{"compound": "hydroxylated (0001) surface of wurtzite ZnO with 5.6 bridging OH groups per nm²", "system": "surface Zn atom (bonded to 4 O; 1.3 Å below the adsorbate-free surface's top heavy atom; one of 2 alike) beside reacted HBr (split into Br (on Zn) and H (on O)), coverage 0.92 × 10¹⁴ cm⁻²", "method": "PBEsol ΔSCF on r²SCAN+rVV10 geometries", "remark": "its lab check passed, but had no case like this; the slab has an unscreened polarization field; the slab's own field lowers the top's lines by roughly 0.2 eV against the substrate's; its calibration, in a metal, may not carry over; other products may be lower", "zinc 2p3/2 ionisation energy referred to the adsorbate-free surface's vacuum level after calibration against a single measured line [eV]": 1024.51}
{"compound": "bare, unpassivated amorphous InGaZnO₄", "system": "surface Zn atom (bonded to 3 O, and to S of the adsorbate; 1.5 Å below the adsorbate-free surface's top heavy atom; one of 2 alike) beside reacted EtSH (split into C2H5S (on Zn) and H (on O)), coverage 0.86 × 10¹⁴ cm⁻²", "method": "r²SCAN ΔSCF on r²SCAN+rVV10 geometries", "remark": "its lab check passed, but had no case like this; one small patch, and a learned potential made the glass; its calibration, in a metal, may not carry over; other products may be lower", "zinc 2p3/2 ionisation energy referred to the adsorbate-free surface's vacuum level after calibration against a single measured line [eV]": 1027.30}